r2SCAN+rVV10 predicts that the etch step (*Si)SiCl3 + H2O(g) → *SiH + SiCl3(OH)(g) (H2O breaking the last Si-Si back bond; once the site has reacted with 2 Cl2) on Cl-terminated Si(100)-(2×1) (one Cl per dimer atom) (periodic slab with a lateral area of 1.18 nm²) (remark: includes the strain of a crowded layer; the saddle covers only part of the step; the saddle may be that of another motion) has a ΔZPE‡ (relative to the adsorbed state) of -0.01 eV and a zero-point energy difference, transition state minus isolated reactants of 0.07 eV. r2SCAN+rVV10 predicts that the etch step (*O)3Si(OSi(CH3)3) + HCl(g) → (*O)3SiCl + Si(CH3)3(OH)(g) (HCl replacing OSi(CH3)3) on amorphous SiO2 with 2.1 OSiMe3 and 2.1 OH per nm² (at the Si that starts bonded to O at 1.59, O at 1.61, O at 1.65 and O at 1.65 Å, whose 1.59 Å bond breaks, 1.45 nm² cell) (remark: one patch of a glass that a learned potential made; one site of one small amorphous model; the saddle covers only a later part of the step) has a ΔZPE‡ (relative to the adsorbed state) of 0.05 eV and a zero-point energy difference, transition state minus isolated reactants of 0.11 eV. r2SCAN+rVV10 predicts that the reaction SiH2Cl2(g) + Cl* → H* + SiHCl3(g) (exchange with a surface group; the two bonds swap partners) at a surface Ge atom on Cl-terminated Ge(001)-(2×1) (2.56 nm² slab cell) has a ΔZPE‡ (transition state minus adsorbed state) of -0.04 eV, a zero-point vibrational contribution to the energy of the activated complex, relative to the separated reactants of -0.02 eV, a ΔE_ZPE of adsorption, prior to reaction of 0.02 eV and a difference in zero-point energy between the separated products and the separated reactants (products minus reactants) of -0.01 eV. r2SCAN+rVV10 gives the etch step (*N)2(*NH)SiF + HF(g) → (*N)(*NH)SiF2 + *NH (HF breaking the Si-N back bond (to *N)) on amorphous Si₃N₄ slab bearing 4.3 NH₂ and 4.3 NH per square nanometer of surface (Si site, starting coordination 1 F (1.61 Å) + 3 N (1.70, 1.78, 1.82 Å), rupture of the 1.78 Å bond, lateral cell area 1.16 nm²) (remark: a proton is already shared or passed in the adsorbed state; one patch of a glass that a learned potential made; one site of one small amorphous model; the surface is metastable, as it has a lower form) a ΔZPE‡ (relative to the adsorbed state) of -0.02 eV and a ΔZPE_ads (before reaction) of 0.06 eV.